Task: estimate the WC result for HgScAu (P-62m).
Answer: calculated band gap 0.00 eV

Task: estimate the GW (G0W0 from HSE06) result for RbLiCrO<sub>4</sub> (P6<sub>3</sub>).
Answer: calculated band gap 6.55 eV

Q: What does AM05 give for RuCrSb<sub>2</sub> (Pmc2<sub>1</sub>) (udud magnetic order)?
A: The calculated band gap is 0.00 eV.

Task: estimate the LAK result for Cs2AgGeBr5Cl (I4mm) (on the lattice of Cs2AgPbBr5Cl).
Answer: calculated band gap 0.00 eV

Task: estimate the hybrid DFT (HSE06) result for Pb<sub>4</sub>SSe<sub>2</sub>Te (I-42m) (cell parameters taken from Hg<sub>4</sub>SSe<sub>2</sub>Te).
Answer: calculated band gap 0.00 eV

Q: What does HSE06+D3(BJ) give for Bi<sub>2</sub>S<sub>2</sub>Se (R3m)?
A: The calculated band gap is 0.89 eV.

Q: What does optB88-vdW give for IrSbTe (Pmn2<sub>1</sub>) (cell parameters taken from IrAsTe)?
A: The calculated band gap is 0.00 eV.

Q: What does M06-SX give for WMo3Se8 (P-6m2)?
A: The calculated band gap is 1.59 eV.

Task: estimate the GW (G0W0 from r2SCAN) result for Sr<sub>2</sub>SnTe<sub>3</sub> (P-3m1).
Answer: calculated band gap 2.14 eV

Q: What does DFT (r2SCAN) give for AlB<sub>4</sub>NP<sub>4</sub> (R3m) (at 20 GPa)?
A: The calculated band gap is 0.00 eV.

Q: What does SCAN give for Cs<sub>2</sub>PbCl<sub>2</sub>At<sub>2</sub> (I4/mmm)?
A: The calculated band gap is 2.55 eV.

Task: estimate the HSE03 result for PtFeCo<sub>6</sub> (Cmmm).
Answer: calculated band gap 0.00 eV

Q: What does hybrid DFT (HSE06) give for SnSeTe (C2/m)?
A: The calculated band gap is 0.00 eV.

Task: estimate the r2SCAN+rVV10 result for MgCdGe2O4 (Pmm2).
Answer: calculated band gap 0.70 eV

Task: estimate the MVS result for La<sub>2</sub>GeCl<sub>2</sub> (R-3m) (+1.6% (0001) biaxial strain).
Answer: calculated band gap 0.91 eV

Task: estimate the vdW-DF-C09 result for Sn5Ge10Si (P3m1).
Answer: calculated band gap 0.00 eV